{"formula": "formation of the ReBr⁺/O⁻ ion pair in electron collisions with free ReOBr molecules", "xc": "CCSD(T)//ωB97X-D3(BJ)", "remark": "not checked against measurements; some of this molecule's thresholds have a large triples correction; includes a large, rough spin-orbit shift", "thermodynamic threshold energy at 0 K [eV]": 12.96}
{"formula": "e + AlH(C2H3) → AlH⁻ + C₂H₃ (dissociative attachment, gas phase)", "xc": "ωB97M-V//ωB97X-D3(BJ)", "remark": "not checked against measurements", "thermodynamic threshold energy at 0 K [eV]": 2.14}